Calculated properties

Crystal  System  Method  d_min(Sn-Mo) at the Sn solute [Å]  q_Bader of the Sn solute [e]  Site volume of the Sn solute from Voronoi tessellation [Å3]
Sn-doped Σ11 (332)[1-10] symmetric tilt grain boundary in bcc Mo  most favorable segregation site, 1 solute per 0.93 nm²  r2SCAN  2.77  -0.16  18.6